We ran PBE0+SOC on PbTaNbO6 (lead tantalum niobium oxide) (Cm) and found that its calculated Eg is 4.51 eV.

We ran HSE06 hybrid DFT on CdS (cadmium sulfide) (R3m) (biaxial ε∥ = +1.5%, (0001) plane) and found that its calculated Eg is 2.10 eV. Experimentally, unstrained CdS (wurtzite, zincblende) has a band gap of 2.42 eV (300 K, direct).

We ran evGW0@r2SCAN on MgO3Si (Ibam) (under +3.38% shear between [001] and [010]) and found that its calculated Eg is 7.57 eV. In the lab, unstrained MgO3Si (enstatite, Pbca) shows a band gap of 8.8 eV (300 K, normal-incidence specular reflectance).

We ran HSE06 hybrid DFT on BaSr4O5 (C2/m) and found that its calculated Eg is 4.41 eV.

When CaCdCu4O6 (calcium cadmium copper oxide) (Pmm2) (ε_biax = +3% in the (100) plane, all other strains zero) is calculated with GGA-PBEsol, the calculated Eg is 0.00 eV.

When ordered Mo0.25W0.75 (Immm) is calculated with OFR2, the calculated Eg is 0.00 eV.

When RbCu4P3 (rubidium copper phosphide) (R-3m) is calculated with HSE06 hybrid DFT, the calculated Eg is 0.00 eV.

When Ag2ZnSiS4 (Pmn21) (+1% biaxial strain in the (001) plane) is calculated with PBEsol+D3, the calculated Eg is 1.57 eV. Experimentally, unstrained Ag2ZnSiS4 (monoclinic, Pc) has a band gap of 3.28 eV (direct).

We ran r2SCAN meta-GGA on HfNbW2C4 (hafnium niobium tungsten carbide) (Cmmm) (same cell size and shape as HfNbTi2C4) and found that its calculated Eg is 0.00 eV.

We ran HISS+SOC on TaVB4 (tantalum vanadium boride) (P6/mmm) (2/2 SL) and found that its calculated Eg is 0.00 eV.

We ran HSE06 hybrid DFT on the Ba-Zn-Ag compound Ba2Zn3Ag (R-3m) and found that its calculated Eg is 0.00 eV.

When Sr2CaSnTe2Se2 (P2/m) is calculated with mBJ, the calculated Eg is 2.17 eV.